DFT results

r2SCAN gives monoclinic BaPbO₂ (P2₁/c, No. 14) a distance to the next valence band of 0.00 eV.
r2SCAN predicts that rhombohedral NaTl₂F₇ (R3̄m, No. 166) has a distance to the next valence band of 0.02 eV.
r2SCAN+rVV10 gives triclinic C₉H₉FN₂O (P1̄, No. 2) a distance to the next valence band of 0.08 eV.
r2SCAN predicts that tetragonal Si₂BP (I4̄2d, No. 122) has a distance to the next valence band of 0.00 eV.